First-principles data

compound & case & theory & remark & core-level Zn 2p3/2 binding-energy shift (relative to the substrate's own line) [eV] \\
\hline
fluorinated wurtzite ZnO(10-10), with 11.9 F per nm² & surface Zn atom (bonded to 2 O and 2 F, and to F of the adsorbate; 2.7 Å below the adsorbate-free surface's top heavy atom) beside reacted HF (split into F (on Zn) and H (on O)), coverage 0.75 per nm² & HSE06 ΔSCF on r2SCAN+rVV10 geometries & its lab check passed, but had no case like this; the surface is metastable, as it has a lower form; other products may be lower & 0.88 \\